First-principles data

r2SCAN gives intermetallic CaMg₁₁Pd in C2/m a cell volume per atom of 22.8 Å³/atom.
r2SCAN+D4 predicts that GaSe2 in P-1 has a magnetic moment per atom of 0.00 Bohr magnetons per atom.
r2SCAN predicts that ordered Ba₀.₁₂₅Sr₀.₈₇₅Ta₄O₁₁ in P312 has a computed electronic band gap of 4.04 eV.
the study of adsorption in HSE06+D4 (starting from r2SCAN's structures) predicts that the (110) surface of AgGaTe2 in I-42d (remark: at this coverage) has an energy change on hydrogen adsorption using the HSE06 hybrid functional with Grimme's D4 dispersion of 0.81 eV.
r2SCAN+rVV10 predicts that a (221)-oriented intermetallic YHg surface in Pm3̄m has a work function of 3.45 eV.
r2SCAN+rVV10 gives CuGeAsSe in R3m a B_0 of 74 GPa.
r2SCAN+rVV10 gives ZrTa2C2 in R-3m a cell volume per atom of 13.4 Å³/atom.
r2SCAN gives the (001) surface of AgHg₂GaSe₄ (silver mercury gallium selenide) in I4̄2m a surface formation energy of 0.14 J m⁻².
r2SCAN+rVV10 predicts that Cs2TaNiS4 in C2/c (remark: the magnetic order is undecided) has a magnetic moment per atom of 0.12 Bohr magnetons per atom.
r2SCAN gives Hf₂GaGe (hafnium gallium germanide) in P2₁/m a cell volume per atom of 18.1 Å³/atom.
r2SCAN+rVV10 gives the (110) surface of Ag2HgSnSe3S in Cm (remark: a learned potential puts a cut that couldn't be used 0.07 J/m² lower) an EA (semi-local DFT) of 5.27 eV and a semilocal ionization energy of 5.36 eV.
r2SCAN+rVV10 predicts that UIrSn in P-62m has a magnetic moment per atom of 0.00 Bohr magnetons per atom.
r2SCAN gives SrCu₉Si₂ (strontium copper silicide) in I4₁/amd a computed electronic band gap of 0.00 eV.
r2SCAN predicts that the (001) surface of La₃Ti₂N₆ (lanthanum titanium nitride) in I4/mmm has a work function of 3.67 eV.
r2SCAN predicts that Ba2NF in R-3m has a cell volume per atom of 23.0 Å³/atom.
r2SCAN, against HSE06's band edges gives an Oᵢ center in Cu₂HgSiTeS₃ in Cm an acceptor transition level relative to the valence band maximum of 1.20 eV and a deepest defect level measured from the nearest band edge of 0.01 eV.
r2SCAN predicts that Rh2FeSn in I4/mmm has a B_0 of 200 GPa.
r2SCAN predicts that the (013) surface of ZrMnSi (zirconium manganese silicide) in Pnma has a surface formation energy of 2.14 J m⁻².
r2SCAN predicts that intermetallic Ta₄NbMo₃ in Pmmm has a cell volume per atom of 17.0 Å³/atom.
RPBE predicts that Ti₅MoN₆ (titanium molybdenum nitride) in C2/m (compare: mixture) has a V_0 (RPBE) of 9.83 Å³/atom and a ΔE_f (RPBE) of -1.278 eV/atom.
the study of a defect (r2SCAN, against HSE06's band edges) gives a vanadium atom occupying an Ag lattice site in chalcopyrite AgInS₂ a formation energy of the defect with the Fermi level at mid-gap, under growth conditions that favour it of 1.17 eV.
PBEsol predicts that the (110) surface of TiW2Re in Immm has a surface formation energy of 3.57 J m⁻².
r2SCAN predicts that Hf₂V₂C₃ (hafnium vanadium carbide) in C2/m has a shear modulus of 152 GPa and a Young's modulus E of 368 GPa.
r2SCAN gives TmTaC₂ (thulium tantalum carbide) in R3̄m a cell volume per atom of 12.7 Å³/atom.
r2SCAN gives the (10-12) surface of Ni4Si5 in P63/mmc (no spin) a work function of 4.76 eV.
G0W0@r2SCAN predicts that Cs3Bi2I6Cl3 in P-3m1 has a computed G0W0 band gap of 3.44 eV. When it is measured, the optical gap is 2.07 eV.
r2SCAN gives the (201̄) surface of Hf₄NiGe₄ (hafnium nickel germanide) in C2/m (spin polarization neglected) a surface formation energy of 1.42 J m⁻².
a search for surface states (r2SCAN) predicts that chalcopyrite-type ZnGeP₂ (remark: may differ on a face or cut of like energy) has a computed extension of empty surface states into the gap from the conduction band edge of 0.67 eV, a computed extent of occupied surface states into the band gap of 0.00 eV and a computed energy range of the band gap covered by surface states of 0.67 eV.
r2SCAN predicts that Mg6Ga7O16 in I-43d has a formation energy of -2.24 eV/atom.
r2SCAN predicts that a (112̄0)-oriented NaBa₃SbO₆ surface in R3̄c has an ionization energy of 3.55 eV.
r2SCAN+U gives the (11̄1) surface of NbWO₅ (niobium tungsten oxide) in P1̄ a surface formation energy of 1.17 J m⁻².
r2SCAN gives the (310) surface of Nb4CuSi in P4/mcc a surface formation energy of 2.60 J m⁻².